First-principles data

| Compound | Symmetry | Case | Functional | Remark | Result |
|---|---|---|---|---|---|
| Q³ α-cristobalite SiO2(101) surface (4.9 SiOH nm⁻²) | - | gain peak (mostly the O-H stretch of OH bonded to Hf and Si) in the infrared difference spectrum (after less before, reacting groups only, field normal to the surface, 20 cm-1 line width) of the step Hf-O-H* + ZnEt2 → Hf-O-ZnEt* + C2H6 (earlier: HfCl4 binds at O-H and loses Cl as HCl, then H2O replaces the grafted group's Cl with OH, releasing HCl (three times)), supercell cross-section 1.6 nm² | r2SCAN+rVV10 | not checked against measurements; the product may have lower forms | infrared intensity per cell of a single line as high as the gain peak 12 km/mol |
| Al1 N1 | - | hafnium–beryllium complex (HfAl–BeAl), charge -1, spin 1/2, about C1 symmetry, nucleus: Al with 4 N at 1.87 to 1.90 Å, 3.35 Å from the atom with the most spin | r2SCAN on HSE06 geometries | the isotropic part lacks core polarization | isotropic ²⁷Al HFCC 43.3 MHz; ²⁷Al dipolar hyperfine coupling b (A_∥ = a_iso + 2b) 2.05 MHz |
| hydroxylated monoclinic ZrO2(-111), with 2.3 terminal OH, 2.3 bridging OH and 2.3 H2O per nm² | - | recoil ejection of H2O from the surface, 1.494 eV of recoil energy imparted along the outward normal to the entire H2O moiety, attached via 1 O–Zr bond with its O lying 0.23 Å beneath the topmost atom, 1.33 nm² simulation cell, 0 K, single run | r2SCAN molecular dynamics | may be off, as the trajectory didn't conserve energy well | ΔE_pot(t = 13.3 fs) 0.36 eV; ΔE_pot(t = 29.8 fs) 0.77 eV; ΔE_pot(t = 49.3 fs) 0.97 eV; ΔE_pot(t = 71.8 fs) 1.08 eV; ΔE_pot(t = 98.8 fs) 1.15 eV |
| amorphous In-Ga-Zn oxide (In:Ga:Zn = 2:1:3) | - | Zn atom (bonded to 4 O at 1.90 to 2.01 Å), defect-free, quenched sample 4 | LAK on r2SCAN geometries | such values missed their lab check; a learned potential made the glass | zinc-67 quadrupolar coupling C_Q 20.4 MHz |
| aluminum and vanadium co-doped tetragonal-phase ZrO2 (P42/nmc), at 3.12% and 3.12% of cation sites, respectively | - | cell and ions relaxed to zero stress, single Zr30AlVO64 SQS cell | HSE06 on r2SCAN+rVV10 geometries | the same calculation in r2SCAN+rVV10 missed its lab check | E − E_Pca2_1 -3.8 meV per formula unit |
| La2Si2O7 (amorphous) | - | one H2O molecule, at rest in the lowest-energy site of one cell, centered 1.25 Å from the nearest atom of the pristine glass, shortest contact H–O 1.49 Å | r2SCAN+rVV10 | a learned potential made the glass; bonds of the glass change; for the intact gas, which may also react with the glass; counted from a lower form of the glass | 7th highest harmonic normal-mode frequency of the gas species with the glass network fixed 370 1/cm; 8th highest harmonic normal-mode frequency of the gas species with the glass network fixed 330 1/cm; 9th highest harmonic normal-mode frequency of the gas species with the glass network fixed 240 1/cm |
| Ta | Im-3m | randomly placed Sn atoms on Ta sites, 12.0 per 100 lattice sites, atoms at rest, averaged over directions | r2SCAN + Kubo-Greenwood on PBEsol geometries | - | electrical resistivity in the T → 0 limit 83.0 μΩ cm; residual resistivity per unit defect concentration 6.9 μΩ cm per % of sites |
| non-crystalline Ga-Zn oxide of metal composition Ga:Zn = 5:1 | - | Ga atom (bonded to 5 O at 1.87 to 2.09 Å), no defects, quench #3 | r2SCAN with semicore states | such values missed their lab check; a learned potential made the glass | ⁷¹Ga C_Q 17.2 MHz |
| bare Mo(110) surface | - | C atom (bonded to 2 H, N and C) of intact adsorbed (3-aminopropyl)triethoxysilane, coverage = 0.65/nm2 | PBEsol ΔSCF on r2SCAN+rVV10 geometries | its lab check passed, but had no case like this | C 1s binding energy (referenced to the Fermi level, calibrated to one measured line) 286.18 eV |
| third intermediate in the aqueous cleavage of the Hf-N bond of Hf(OH)3-NHHf(OH)3 (a cluster model of the oxidised surface of a nitride of Hf) by H2O2 (keeping its O-O bond) | - | 3 further explicit waters, etchant at 1 mol/L, a path on which the metal first binds the new group; at this point: with the bond whole and a new group other than water on the metal | ωB97M-V/SMD//B3LYP-D4 | - | Wiberg bond order (WBO) of the hafnium–nitrogen bond to the leaving group 0.46; IAO partial charge of the central Hf 1.67 e; IAO charge on the leaving N -0.99 e |
| near-interfacial V_O center in the SiO2 (amorphous)/β-Ga2O3(010) stack | - | z = 3.1 Å into a-SiO2 (z = 0 at interface 1), bonding neighbors: 2 Si | TASK | one site in one model; a nearby site is lower; a lower state of another sort isn't counted; the same calculation in HSE06 missed its lab check | ε(+2/0) above the β-Ga2O3 valence band maximum 1.27 eV |
| interstitial H near the interface of amorphous SiO2 on monolayer MoS2 | - | 5.1 Å into the amorphous SiO2 from interface 2, bonded to 1 O at charge +1, bonded to 1 Si at charge -1 | HISS | one site in one model; one charge is only metastable; its depth differs with its charge; the same calculation in HSE06 missed its lab check | E(+1/0) − E_v, 1L-MoS2 2.55 eV |
| gaseous WH3(CH3)3 | - | - | ωB97X-D3(BJ) | - | μ_tot 2.18 D |
| reaction Al(CH3)3* → Al(CH3)2* + CH3* on Al-terminated γ-TiAl(110) precovered with 17.5 F per nm² | - | cell cross-section 1.37 nm^2 | harmonic transition-state theory on rev-vdW-DF2 | this method missed its lab check on clean surfaces' barriers; the surface itself rearranges; an adsorbed state may be short-lived; the layer has a lower arrangement that the search missed; the barrier may be too high, as the path starts above the reactants' lowest state; the search may have missed a lower arrangement of the layer; may include a further rebuilding of the surface | base-10 logarithm of the forward reaction rate constant in s⁻¹ at 200 °C 5.5; base-10 logarithm of the forward reaction rate constant in s⁻¹ at 300 °C 6.6; base-10 logarithm of the forward reaction rate constant in s⁻¹ at 400 °C 7.4 |
| amorphous In-Ga-Zn-O (In:Ga:Zn = 5:1:3) | - | O atom (bonded to 1 Ga and 3 Zn; 2.57 Å from the defect) at interstitial H (charge -1; as H on metal; nearest metals Zn at 1.7 Å, In at 1.9 Å, Zn at 2.5 Å, Ga at 2.9 Å and In at 3.2 Å) | LAK on r2SCAN geometries | such values missed their lab check; a learned potential made the glass; usually not the lowest form at this charge | NQCC C_Q for ¹⁷O 2.26 MHz |
| CaF2 (111) surface | - | reaction Ca* + 2 F* + 2 H2(g) → Ca vacancy + CaH2(g) + 2 HF(g) at a top Ca atom (originally bonded to 7 F), 1.52 nm^2 surface supercell | ωB97M-V//r2SCAN+rVV10 | r2SCAN+rVV10 missed its lab check on which materials etch | total reaction energy per atom removed 10.99 eV |
| transfer of one oxygen atom from HCOOH* to the surface, leaving CHOH*, on Ir(211) initially covered with 1.6 Cp rings/nm² | - | cell cross-section 1.82 nm^2 | optB88-vdW//rev-vdW-DF2 | the same calculation in rev-vdW-DF2 missed its lab check on clean surfaces' barriers; any barrier to entering the layer is left out | apparent activation energy relative to the gas-phase reactant -0.49 eV |
| amorphous As2Se3 | - | reaction Se-Se + H2O → Se-OH + H-Se of one molecule with one Se-Se bond, at one 2.36 Å bond picked for a low product, with the attacked Se bonded to 1 Se and 1 As, and the leaving Se to 1 Se and 1 As at an angle of 108° to the bond, at the transition state | r2SCAN+rVV10 | a learned potential made the glass; other bonds change too; the highest of 2 saddles; a higher saddle may lie on the way | imaginary wavenumber ν̃‡ with the spectator glass atoms fixed 382 1/cm; Se–Se distance between the attacked center and the leaving atom 2.39 angstrom; distance between the attacked Se and the O of the molecule 2.94 angstrom; r(O_mol···H_transferred) 1.60 angstrom; d(Se_leaving–H_transferred) 1.58 angstrom |
| one Sc adatom on free-standing monolayer h-BN with a four-atom hole (one N and its three neighbours) whose 6 rim atoms each carry one H | - | at its energetically most favourable site | r2SCAN+rVV10 | a lower state that displaces an atom of the sheet isn't counted | vertical distance from the sheet midplane 1.74 angstrom; Bader partial charge of scandium 0.46 e; Hirshfeld spin moment of Sc 0.66 μ_B; net spin magnetization 1 μ_B; minimum Sc–N distance 2.35 angstrom; minimum Sc–B distance 2.64 angstrom |
| interstitial S beneath the Si-terminated (011) surface of MnP-type RhSi | - | lattice setting b < a < c, 1.3 × 10¹⁴ S atoms/cm², most stable site at depth ≤ 2.15 Å | rev-vdW-DF2 | this method missed its lab check on pure metals; metastable, as a structure with a displaced host atom lies over 1 eV lower | absorption energy (μ_S = E(H2S) − E(H2), gas-phase references, exothermic negative) 2.63 eV; energy with respect to surface-adsorbed S 3.68 eV |
| bare Co(0001) | - | C atom (bonded to 2 N, and to Co of the surface) of intact adsorbed 1,3-dimethylimidazol-2-ylidene, coverage 1.19 per nm² | RPBE ΔSCF on r2SCAN+rVV10 geometries | its lab check passed, but had no case like this | C 1s binding energy (referenced to the Fermi level, calibrated to one measured line) 285.55 eV |
| amorphous In-Ga-Zn oxide (In:Ga:Zn = 1:3:6) | - | Zn atom (with a share of the trapped electrons; neighbours O at 1.96, 2.02 and 2.03 Å; nearest metal Zn at 2.40 Å; 1.83 Å from the defect) at an O vacancy holding one H (charge -1; as H on metal; the missing O was bonded to 4 Zn; nearest metals Zn at 1.6 Å, Zn at 1.8 Å, Zn at 1.8 Å, Zn at 2.3 Å and Zn at 3.1 Å) | HSE06 on r2SCAN geometries | such values missed their lab check; a learned potential made the glass; metals trap two of the electrons, and in HSE06 such forms are almost never as stable as charge +1 | zinc-67 quadrupolar coupling C_Q 22.0 MHz; asymmetry η_Q of the quadrupole coupling tensor 0.54 |
| non-crystalline In-Zn oxide of metal composition In:Zn = 1:2 | - | O atom (neighbours Zn at 2.03 Å (which has 4 O), In at 2.09 Å (4 O), In at 2.11 Å (5 O); 2.53 Å from the defect) at an O vacancy holding one H (charge +1; as H on metal; the missing O was bonded to 2 In and 1 Zn; nearest metals Zn at 1.8 Å, In at 2.0 Å, In at 2.3 Å, In at 3.2 Å and Zn at 3.5 Å) | LAK on r2SCAN geometries | such values missed their lab check; a learned potential made the glass; the sign means little, as η is near 1 | NQCC C_Q for ¹⁷O -5.11 MHz; asymmetry η_Q of the quadrupole coupling tensor 0.94 |
| the aqueous cleavage of the Si-Si bond of SiH3-SiH3 (a cluster model of silicon) by F⁻ | - | 6 further explicit waters, etchant at 1 mol/L, associative path | ωB97M-V/C-PCM//B3LYP-D4 | this method missed its lab check; rough, as its top isn't a saddle | overall free-energy barrier ΔG‡ (25 °C, largest climb from the reactants or any earlier minimum) 82.4 kJ/mol; decadic logarithm of the Eyring–Polanyi rate per bond in s⁻¹ at 25 °C with etchant at 1 mol dm⁻³ -1.6 |
| the gas-phase dissociation Hf(OMe)4(OMe2)⁺ (rearranged) → Hf(OMe)4⁺ + Me2O | - | - | ωB97M-V//ωB97X-D3(BJ) | not checked against measurements | D(0 K) 1.60 eV |
| β-Ga2O3 | No. 12 | zinc–germanium complex (ZnGa–GeGa), global-minimum configuration found for each charge state | HSE06 | the pair may not be bound; the supercell may bias an open shell's anisotropy; not checked against measurements | defect level E(+2/+1) − E_v, hydrostatic strain with ΔV/V₀ = -1.5% 0.278 eV; defect level E(+2/+1) − E_v, hydrostatic strain with ΔV/V₀ = +1.5% 0.329 eV; ε(+2/+1) − E_VBM at -2% biaxial (001) strain 0.242 eV; ε(+2/+1) − E_VBM at +2% biaxial (001) strain 0.261 eV; ε(+2/+1) − E_VBM under [100] uniaxial stress at -1% strain 0.308 eV; ε(+2/+1) − E_VBM under [100] uniaxial stress at +1% strain 0.295 eV |
| a-InGaZnO4 cooled at a rate of 3 × 10¹² K/s | - | H atom (neighbours Ga at 1.56 Å (which has 3 O); nearest O at 2.66 and 2.68 Å) at an O vacancy holding one H (charge -1; as H on metal; the missing O was bonded to 3 Ga; nearest metals Ga at 1.7 Å, Ga at 2.0 Å, Ga at 2.2 Å, Ga at 3.0 Å and Zn at 3.3 Å) | r²SCAN | such values missed their lab check, which had only other elements; a learned potential made the glass; metals trap two of the electrons, and in HSE06 such forms are almost never as stable as charge +1 | C_Q(²H) 0.084 MHz; asymmetry η_Q of the quadrupole coupling tensor 0.04 |
| amorphous In-Ga-Zn-O (In:Ga:Zn = 1:3:2) | - | In atom (neighbours O at 2.03, 2.07, 2.19, 2.22 and 2.27 Å; nearest metal Ga at 3.05 Å; 2.29 Å from the defect) at an O vacancy (charge +2; the missing O was bonded to 2 In, 1 Ga and 1 Zn; nearest metals Zn at 2.2 Å, In at 2.3 Å, In at 2.3 Å, Ga at 2.9 Å and Ga at 3.2 Å) | r2SCAN ΔSCF | not checked against measurements; a learned potential made the glass; without the cell's charged background, about 0.2 eV higher per unit of positive charge | In 3d chemical shift in binding energy, referenced to the average of all In sites in the defect-free film 0.35 eV |
| Ge vacancy near the interface of a pseudomorphic Ge layer grown on Si(001) | - | 3.6 Å into the Ge from interface 1, at a site bonded to 4 Ge | HSE06 | one site in one model | net spin moment, q = 0 0.00 μ_B; R_min(Ge-Ge) across the vacancy (charge 0) 2.81 angstrom |
| gaseous CoH(cod) | - | name: (1,5-cyclooctadiene)hydridocobalt | ωB97M-V//ωB97X-D3(BJ) | a ground state's spin is unsure | ground-state spin multiplicity (2S + 1) 3 |
| Ir1 Si1 | No. 62 | iodine interstitial (I(i)), preferred site, I from HI with H2 evolution | RPBE on rescaled r2SCAN geometries | not checked against measurements; the lowest interstitial has a host atom off its site, which may take a high barrier to reach; the small cell strains the interstitial, raising its energy | solution energy without ZPE correction 5.94 eV; E_sol incl. r2SCAN ZPE 5.96 eV |
| tetragonal SrTiO3 | No. 140 | vanadium substitutional on titanium, spin magnetic moments of 1 and 2 μB in charge states 0 and -1, respectively | DD-r2SCAN | depends on the cell's size; may include a distortion of the host itself; such values missed their lab check | Franck–Condon shift d_FC in charge state 0, from the geometry of charge state -1 1.05 eV; Huang–Rhys factor on the q = 0 potential energy surface, starting from the q = -1 structure 21; ħΩ (charge 0, 0/-1 configuration coordinate) 41 meV; Franck–Condon shift d_FC in charge state -1, from the geometry of charge state 0 1.08 eV; Huang–Rhys factor on the q = -1 potential energy surface, starting from the q = 0 structure 22; ħΩ (charge -1, 0/-1 configuration coordinate) 42 meV |